DFT results

- monoclinic ZrO2 in P21/c, vanadium (V, which isn't a vacancy) on Zr's site, charge -2, spin 3/2, about C1 symmetry, nucleus: O with 2 Zr at 1.97 to 2.09 Å and 1 V at 2.05 Å, 2.05 Å from the atom with the most spin: PBEsol on HSE06 geometries isotropic ¹⁷O hyperfine coupling a 3.58 MHz, axial ¹⁷O hyperfine coupling b (A∥ = a + 2b) -0.91 MHz, quadrupole coupling eQVzz/h of ¹⁷O 0.42 MHz, net spin on the atom (in its Voronoi cell) 0.039 electrons
- monoclinic hafnium(IV) oxide in P21/c, substitutional Al impurity at the Hf site paired with Li at an interstitial site, charge +1, spin 1/2, about C1 symmetry, nucleus: O with 3 Hf at 2.09 to 2.17 Å and 1 O at 2.17 Å, 2.17 Å from the atom with the most spin: r²SCAN on HSE06 geometries (remark: in a test radical the isotropic part was over 25% off the all-electron value) isotropic ¹⁷O hyperfine coupling a -89.9 MHz, axial ¹⁷O hyperfine coupling b (A∥ = a + 2b) -71.6 MHz